* trigonal Y2ScN3 in #164: DFT-r2SCAN bulk modulus B_0 181 GPa
* trigonal Mg3MnTe4 in #164: DFT-HSE06 theoretical smallest direct band-gap energy E_g,dir 1.74 eV
* orthorhombic ZrGeTe4 in #36: AMSET without the carriers' screening of phonons (r2SCAN's bands fitted to HSE06's, with spin-orbit coupling) relative contribution of polar optical phonons to hole scattering in the pure crystal at 600 K 93 %, p-type power factor anisotropy at 600 K (AMSET, best-axis peak over worst-axis value at the same doping) 59.0, doping-optimised p-type AMSET power factor along the most favourable axis at 600 K 52.3 μW/(cm K²), AMSET electrical conductivity at 600 K for a hole concentration of 10¹⁹ cm⁻³ 80 S/cm, AMSET carrier mobility at a p-type doping level of 10¹⁹ cm⁻³ and T = 600 K 50 cm²/(V s)
* monoclinic Fe2Ni3 in #12: DFT-r2SCAN avg. imaginary dielectric constant from band-to-band transitions (800–2500 nm) 28.0, mean absorption cross section per unit volume of a small sphere in water at wavelengths from 700 to 1350 nm 4.6 μm² per μm³, mean absorption cross section per unit volume of a small sphere in water at wavelengths from 400 to 700 nm 12.7 μm² per μm³
* tetragonal Ba2InO4 in #139: r2SCAN+rVV10, from the optical spectrum intraband plasma frequency 1.59 eV
* trigonal Sc4V2O9 in #165: r2SCAN+U frequency of the lowest-lying optical mode 72 cm^-1
* monoclinic BiAuO2 in #15: DFT-HSE06 formation energy per atom -0.6 eV per atom
* chalcopyrite MgGeAs2: strained cells' levels (r2SCAN, without spin-orbit coupling) conduction-band deformation potential 5.6 eV
* Zr3TaC2N2 in R-3m: DFT-r2SCAN resistivity ρ at 300 K 19 uOhm cm
* SrMg2Sb2 in P-3m1: DD-RSH-CAM with spin-orbit coupling theoretical band gap 1.4 eV
* cubic Ni2TiO4 in #227: DFT-r2SCAN bulk modulus B_0 200 GPa
* half-Heusler MgPtSb, (100) face: DFT-r2SCAN γ_surf 1.1 J m-2